Computed values

crystal; space group; case; method; remark; result
amorphous In-Ga-Zn-O (In:Ga:Zn = 2:3:1); -; O atom (neighbours Ga at 1.84 Å (which has 4 O), In at 2.10 Å (5 O), In at 2.18 Å (6 O)), no defects, quench #8, broadening = 1 eV, energy calibrated to expt. ZnO peak; r2SCAN with a full core hole; "not checked against measurements; a learned potential made the glass"; "σ_peak (O K-edge absorption, 1st of 4 peaks) 1.25 Mb; X-ray absorption cross-section σ at the 2nd of 4 O K-edge peaks 0.64 Mb; O K-edge absorption cross section at the 3rd of 4 peaks 0.72 Mb; O K-edge absorption cross section at the 4th of 4 peaks 0.45 Mb"
CH₃CH₂O coadsorbed with acac on Ir(111) (acac preadsorbed at 3.1 nm⁻²); -; 1.61 nm² cell, acac: acetylacetonate; optB88-vdW//rev-vdW-DF2; "the same calculation in rev-vdW-DF2 missed its lab check on clean surfaces; the layer has a lower arrangement that the search missed; the search may have missed a lower arrangement of the layer"; E_form (ref. CH₄(g), H₂O(g), H₂(g)) 1.95 eV
indium(III) phosphide (InP); F4̄3m; periodically ordered alloy containing 1 Be_In per 8 In lattice sites, charge-neutral In₇BeP₈ cell with F4̄3m symmetry, sheared on the (111) plane in the [112̄] direction, remaining stresses relaxed to zero; DFT (r2SCAN); -; "normal strain εn across the shear plane at γ = 21% -0.6 %; normal strain εn across the shear plane at γ = 24.5% -0.8 %; normal strain εn across the shear plane at γ = 28% -1.0 %; normal strain εn across the shear plane at γ = 31.5% -1.3 %; normal strain εn across the shear plane at γ = 35% -1.6 %; normal strain εn across the shear plane at γ = 38.5% -1.8 %"
V_O + 2 F near the a-HfO₂/a-In₃GaZn₂O₈ interface; -; 0.0 Å from interface 2 on the amorphous HfO₂ side; DFT (r2SCAN); "one site in one model; includes a wider rearrangement of the stack; a lower structure may be missing; not checked against measurements"; binding energy (positive if bound) relative to 2 separate atoms of interstitial F 5.7 Å into the amorphous HfO₂, Fermi level at the VBM of amorphous In₃GaZn₂O₈ 1.29 eV
single Ne atom on a pristine freestanding 1H-MoTe₂ monolayer; -; -; HSE06-D3(BJ) on r2SCAN+rVV10 geometries; r2SCAN+rVV10 missed its lab check on the few such cases measured; "physisorption energy (negative if bound) -0.037 eV; E(in-pore minimum) − E(sheet) − E(free gas) 5.23 eV"
bare rutile GeO2(110); -; ordered monolayer of the carboxylic acid C19H38O2 (R-COOH → RCOO* + H*, R = octadecyl, H* on a surface anion), 2.8 molecules per nm², 1 per cell; BEEF-vdW on rev-vdW-DF2 geometries; "this kind of calculation missed its lab check; sensitive to the slab's thickness; such changes were mostly too negative"; coating-induced work function change Δφ from the vacuum level shift under flat-band conditions -2.47 eV
HF₂⁻-induced rupture of the Ge–Ge bond in the model germanium cluster Ge(GeH₃)₂(OH)-GeH₃ in water with NH₄⁺ present; -; microsolvated by 3 additional H2O, c(preassociated etchant) = 1 mol/L, direct path without an adduct; LC-ωPBE-D3(BJ)/SMD//B3LYP-D4; this method missed its lab check; "ΔG of the reactant complex vs. separated reactants (25 °C) 15.1 kJ mol⁻¹; Gibbs free energy of TS1 (Ge–F formation, Ge–Ge cleavage and H transfer) relative to the separated reactants at 25 °C 147.1 kJ mol⁻¹; relative Gibbs energy ΔG of the intermediate (bond cleaved, incoming group bound to the central atom, 25 °C, separated reactants as zero) 134.5 kJ mol⁻¹; ΔG(separated reactants → TS2) at 25 °C with 2 H transfers in TS2 140.3 kJ mol⁻¹; ΔG(separated reactants → product complex) at 25 °C 15.5 kJ mol⁻¹"
HfO₂ (amorphous, 6.7 surface F per nm²); -; Si atom (bonded to 4 Cl) of intact adsorbed SiCl4, adsorbate coverage of 0.84 per nm²; r2SCAN on r2SCAN+rVV10 geometries; "one small patch, and a learned potential made the glass; the surface is metastable, as it has a lower form; at best metastable, as a reacted form is lower"; "atoms-in-molecules (AIM) charge on Si in the ground state 2.90 e; Bader charge on core-ionised Si, counting the hole's positive charge 2.34 e; core-hole-induced increase in the adsorbate's Bader electron count (overestimates CT) 0.09"
(101)-oriented alpha-cristobalite SiO₂ with 4.9 Q3 Si-OH surface sites per nm²; -; "band of the Ru-C stretch of CH2 bonded to C and Ru (mixed with the skeletal bend at C bonded to three C and Ru; 2 modes per cell) at the reacting site after the step O-H* + Ru(EtCp)(dmpd) → O-Ru(dmpd)* + EtCpH (dmpd = 2,4-dimethylpentadienyl), 1.6 nm² per periodic cell"; DFT (PBEsol); "not checked against measurements; the product may have lower forms"; IR band intensity per simulation cell (electric field along the surface normal) 1.0 km/mol
amorphous Si4O5N2; -; reaction Si-O + HBr → Si-Br + H-O of one molecule with one Si-O bond, at one 1.61 Å bond picked as typical, with the attacked Si bonded to 3 O and 1 N, and the leaving O to 2 Si at an angle of 149° to the bond; r2SCAN on r2SCAN+rVV10 geometries; "the same calculation in r2SCAN+rVV10 missed its lab check on reaction energies; a learned potential made the glass; the attacked bond doesn't fully break"; E(product) − E(empty glass) − E(free molecule) 2.31 eV
short-circuited Rh(111)/wurtzite Ga₀.₆₇Sc₀.₃₃N(0001)/Rh(111) capacitor; -; 8-cation-layer monodomain film, minority cations ordered in zigzag chains, sharp interfaces, fcc Rh electrodes strained to the film lattice, layer index increasing in the direction of the polarization; r2SCAN+rVV10; not checked against measurements; "DOS at the Fermi level in cation layer 7 0.020 per eV per cation; DOS at the Fermi level in cation layer 8 0.057 per eV per cation"
Si₄₀C₄₄H₆₀ model of a-SiC:H at 42 at% H; -; reaction Si-CH3 + HBr → Si-Br + CH4 of one molecule with one Si-CH3 bond, at one 1.89 Å bond picked as typical, with the attacked Si bonded to 3 C and 1 Si, and the leaving C to 3 H and 1 Si at angles of 107°, 107° and 119° to the bond; PBE0-D3(BJ) on r2SCAN+rVV10 geometries; the glass is a bond-switching model; "calculated Γ-point band gap of the cell before the molecule is introduced 4.67 eV; calculated band gap Eg of the simulation cell (Γ point, pre-reactive complex) 4.67 eV; calculated product-state energy gap of the cell at the Gamma point 4.46 eV"